DFT results

At the r2SCAN meta-GGA level, the lutetium copper phosphide LuCuP2 (space group P4/nmm) shows a density of states within about 0.2 eV of the Fermi energy of 0.186 states/eV per atom.
At the PET-MAD-S 1.6 (machine-learned potential) level, BaCaPt (space group P4/nmm) shows a formation enthalpy of -0.8 eV atom⁻¹.
According to PET-OMat-S (machine-learned potential), the calcium lanthanum gallium germanide CaLaGaGe (space group Amm2) has a formation enthalpy of -0.7 eV atom⁻¹.
According to r2SCAN meta-GGA, Ir4Au5Ni intermetallic (space group P4/mmm) has a density of states within about 0.2 eV of the Fermi energy of 1.024 states/eV per atom, a spin polarisation of the electronic states near the Fermi level of -35.49 % and a largest local spin magnetic moment μ_spin of 0.892 μ_B.
At the AM05+SOC level, VNi7 intermetallic (space group Fm-3m) (+3% biaxial strain parallel to (001)) shows a net magnetization of 0.2 μB per atom.
According to PET-MAD-S 1.6 (machine-learned potential), CdHgSeTe (space group P3m1) (remark: without LO-TO splitting) has a highest optical phonon frequency at Γ of 185 cm^-1.
At the MACE-MPA-0 (machine-learned potential) level, half-Heusler PbPdZr shows a GH of 39.32 GPa, an aggregate Young's modulus Y (VRH) of 104.6 GPa, an elastic tensor component C11 of 139.8 GPa, an elastic tensor component C12 of 83.74 GPa, an elastic tensor component C44 of 49.31 GPa and a Poisson's ratio (Hill) of 0.330.
According to RPA@r²SCAN, the scandium tin fluoride ScSnF5 (space group Immm) has a formation enthalpy of -3.3 eV atom⁻¹.
According to HSE06 hybrid DFT, BaAs2O6 (space group C2/c) (-1.5% uniaxial strain along [001]) has a theoretical E_gap of 5.1 eV.
At the r2SCAN meta-GGA level, V3Ag2 intermetallic (space group I4/mmm) shows a formation enthalpy of 0.2 eV atom⁻¹.
According to r²SCAN+D3(BJ), VMoS2Te2 (space group R3m) has an average volume per atom of 21 A^3/atom.
At the HSE06 hybrid DFT level, the aluminum niobium vanadium oxide Al2NbVO8 (space group Pmma) (+2.4% biaxial strain parallel to (001)) shows an average volume per atom of 12 A^3/atom.